Calculated properties

AlIn (Fdd2); WC (remark: doubtful: it includes the strain energy of another functional's geometry); relative energy vs. Pmma ordering -14.77 meV per atom